Q: What does HSE06 on r²SCAN+rVV10 geometries give for Hf₀.₅Zr₀.₅O₂ in the antipolar Pbca structure, dual-substituted on the cation sublattice with 12.5% Ga and 12.5% Nb (stress-free, one quasi-random Hf12Zr12Ga4Nb4O64 cell) (remark: not checked against measurements)?
A: The HOMO offset relative to the polar orthorhombic Pca2_1 phase, with levels aligned at the anions is -0.11 eV and the conduction-band offset relative to the polar Pca21 phase (anion-aligned) is -0.12 eV.

Q: What does HSE06 on r²SCAN+rVV10 geometries give for antipolar orthorhombic (Pbca) HfO₂ doped with 12.5 cat.% Sm, charge-compensated by oxygen vacancies on 3.12% of the O sites (stress-free, one quasi-random Hf28Sm4O62 cell) (remark: not checked against measurements; 4f levels left out)?
A: The HOMO offset relative to the polar orthorhombic Pca2_1 phase, with levels aligned at the anions is -0.03 eV and the conduction-band offset relative to the polar Pca21 phase (anion-aligned) is 0.29 eV.

Task: estimate the HSE06 on r²SCAN+rVV10 geometries result for antipolar Pbca Hf₀.₅Zr₀.₅O₂ co-doped with 6.25% La and 3.12% Si on the cation sublattice and charge-compensated by 1.56% vacancies on the O sublattice (stress-free, one quasi-random Zr15Hf14La2SiO63 cell) (remark: not checked against measurements).
Answer: HOMO offset relative to the polar orthorhombic Pca2_1 phase, with levels aligned at the anions -0.09 eV and conduction-band offset relative to the polar Pca21 phase (anion-aligned) -0.22 eV

Q: What does HSE06 on r²SCAN+rVV10 geometries give for ZrO₂ in the antipolar Pbca structure, dual-substituted on the cation sublattice with 6.25% La and 6.25% Nb (stress-free, one quasi-random Zr28La2Nb2O64 cell) (remark: not checked against measurements)?
A: The HOMO offset relative to the polar orthorhombic Pca2_1 phase, with levels aligned at the anions is -0.05 eV and the conduction-band offset relative to the polar Pca21 phase (anion-aligned) is -0.10 eV.

Q: What does HSE06 on r²SCAN+rVV10 geometries give for tetragonal (P42/nmc) Hf₀.₅Zr₀.₅O₂:Ni with Ni at a cation-site fraction of 6.25% and compensating V_O at an O-site fraction of 3.12% (stress-free, one quasi-random Hf15Zr15Ni2O62 cell) (remark: not checked against measurements)?
A: The HOMO offset relative to the polar orthorhombic Pca2_1 phase, with levels aligned at the anions is 0.01 eV and the conduction-band offset relative to the polar Pca21 phase (anion-aligned) is 0.43 eV.

Q: What does HSE06 on r²SCAN+rVV10 geometries give for non-polar orthorhombic (Pbcn) Hf0.5Zr0.5O2 with Ga on 12.5% of the cation sites and Ta on 12.5% of the cation sites (stress-free, one quasi-random Hf12Zr12Ga4Ta4O64 cell) (remark: not checked against measurements)?
A: The HOMO offset relative to the polar orthorhombic Pca2_1 phase, with levels aligned at the anions is -0.25 eV and the conduction-band offset relative to the polar Pca21 phase (anion-aligned) is -0.11 eV.

Q: What does HSE06 on r²SCAN+rVV10 geometries give for antipolar orthorhombic (Pbca) HfO₂ doped with 3.12 cat.% Si (stress-free, one quasi-random Hf31SiO64 cell) (remark: not checked against measurements)?
A: The HOMO offset relative to the polar orthorhombic Pca2_1 phase, with levels aligned at the anions is 0.09 eV and the conduction-band offset relative to the polar Pca21 phase (anion-aligned) is -0.33 eV.

Task: estimate the HSE06 on r²SCAN+rVV10 geometries result for Mg:HfO₂ in the non-polar Pbcn phase, with Mg on 6.25% of cation sites and compensating V_O on 3.12% of O sites (stress-free, one quasi-random Hf30Mg2O62 cell) (remark: not checked against measurements).
Answer: HOMO offset relative to the polar orthorhombic Pca2_1 phase, with levels aligned at the anions -0.25 eV and conduction-band offset relative to the polar Pca21 phase (anion-aligned) -0.17 eV

Q: What does HSE06 on r²SCAN+rVV10 geometries give for Ce-substituted Hf₀.₅Zr₀.₅O₂ (monoclinic, P21/c) with a Ce cation fraction of 6.25% (stress-free, one quasi-random Hf15Zr15Ce2O64 cell) (remark: not checked against measurements)?
A: The HOMO offset relative to the polar orthorhombic Pca2_1 phase, with levels aligned at the anions is 0.00 eV and the conduction-band offset relative to the polar Pca21 phase (anion-aligned) is 0.08 eV.

Q: What does HSE06 on r²SCAN+rVV10 geometries give for Y/Mo co-doped tetragonal ZrO₂ (P42/nmc) with 12.5% Y and 6.25% Mo on the cation sites (stress-free, one quasi-random Zr26Y4Mo2O64 cell) (remark: not checked against measurements)?
A: The HOMO offset relative to the polar orthorhombic Pca2_1 phase, with levels aligned at the anions is -0.13 eV and the conduction-band offset relative to the polar Pca21 phase (anion-aligned) is 0.44 eV.

Task: estimate the HSE06 on r²SCAN+rVV10 geometries result for Sc/Nb co-doped orthorhombic Pbcn Hf₀.₅Zr₀.₅O₂ with 12.5% Sc and 12.5% Nb on the cation sites (stress-free, one quasi-random Hf12Zr12Sc4Nb4O64 cell) (remark: not checked against measurements).
Answer: HOMO offset relative to the polar orthorhombic Pca2_1 phase, with levels aligned at the anions -0.36 eV and conduction-band offset relative to the polar Pca21 phase (anion-aligned) 0.25 eV

Q: What does HSE06 on r²SCAN+rVV10 geometries give for In/Nb co-doped orthorhombic Pbcn HfO₂ with 6.25% In and 6.25% Nb on the cation sites (stress-free, one quasi-random Hf28In2Nb2O64 cell) (remark: not checked against measurements)?
A: The HOMO offset relative to the polar orthorhombic Pca2_1 phase, with levels aligned at the anions is -0.35 eV and the conduction-band offset relative to the polar Pca21 phase (anion-aligned) is 0.16 eV.

Q: What does HSE06 on r²SCAN+rVV10 geometries give for tetragonal (P42/nmc) Hf0.5Zr0.5O2 with Ca on 6.25% of the cation sites and compensating vacancies on 3.12% of the O sites (stress-free, one quasi-random Hf15Zr15Ca2O62 cell) (remark: not checked against measurements; the tetragonal cell is distorted, and is tetragonal only on average)?
A: The HOMO offset relative to the polar orthorhombic Pca2_1 phase, with levels aligned at the anions is -0.02 eV and the conduction-band offset relative to the polar Pca21 phase (anion-aligned) is 0.49 eV.

Task: estimate the HSE06 on r²SCAN+rVV10 geometries result for Ba:HfO₂ in the non-polar Pbcn phase, with Ba on 3.12% of cation sites and compensating V_O on 1.56% of O sites (stress-free, one quasi-random Hf31BaO63 cell) (remark: not checked against measurements).
Answer: HOMO offset relative to the polar orthorhombic Pca2_1 phase, with levels aligned at the anions -0.27 eV and conduction-band offset relative to the polar Pca21 phase (anion-aligned) -0.23 eV

Task: estimate the HSE06 on r²SCAN+rVV10 geometries result for Lu:Hf₀.₅Zr₀.₅O₂ in the non-polar Pbcn phase, with Lu on 6.25% of cation sites and compensating V_O on 1.56% of O sites (stress-free, one quasi-random Hf15Zr15Lu2O63 cell) (remark: not checked against measurements).
Answer: HOMO offset relative to the polar orthorhombic Pca2_1 phase, with levels aligned at the anions -0.32 eV and conduction-band offset relative to the polar Pca21 phase (anion-aligned) -0.13 eV

Task: estimate the HSE06 on r²SCAN+rVV10 geometries result for monoclinic P21/c Hf₀.₅Zr₀.₅O₂ with 12.5% cation-site In doping and 3.12% of O sites vacant for charge compensation (stress-free, one quasi-random Hf14Zr14In4O62 cell) (remark: not checked against measurements).
Answer: HOMO offset relative to the polar orthorhombic Pca2_1 phase, with levels aligned at the anions -0.04 eV and conduction-band offset relative to the polar Pca21 phase (anion-aligned) 0.33 eV